chalcopyrite CuGaSe2 (space group I-42d), (110) surface, 4.0 Å film | LDA | electron affinity (EA) 3.75 eV [lab value: CuGaSe2 (I-42d): electron affinity = 4 eV]
HfPdSi(010) surface (space group #62), 5.8 Å film | PBE | average nearest-neighbor distance ⟨d_NN⟩ 2.553 Å | film thickness (nucleus to nucleus) 4.076 Å | shortest interatomic contact 2.391 Å
Sn₃In (space group #221), neutral vacancy on the tin sublattice (V_Sn), 32-atom cell | PBE | mean outward relaxation of the nearest neighbours around the defect -0.060 Å | maximum change in position of a host atom 0.105 Å
Cd2HF3 (space group Pn-3m) | r²SCAN | D_calc 6.123 g cm⁻³ | average nearest-neighbor distance ⟨d_NN⟩ 2.318 Å | cell parameter a 5.353 Å | mean interatomic distance between fluorine and its 4 nearest neighbouring atoms 2.318 Å | mean interatomic distance between hydrogen and its 4 nearest neighbouring atoms 2.318 Å
breithauptite (NiSb) (space group P63/mmc), (11-20) surface, 3.9 Å film | r²SCAN | work function Φ 4.42 eV
ordered Cs₀.₂₅Rb₀.₇₅H (space group #221) | PW91 | calculated energy gap 2.47 eV
Pb₅SnO₆ (space group #6) | LDA | harmonic mean of the directional hole effective masses 1.540 m₀
SnGeSeTe (space group R3m) | optB86b-vdW | calculated width of the largest electronic gap close to E_F 0.260 eV | calculated E_LUMO − E_HOMO 0.260 eV